Calculated properties

Calculations on Ca1 Fe1 Lu2 O6 (space group R-3) with MACE-MPA-0 (machine-learned potential) yield a bulk modulus of 96 GPa.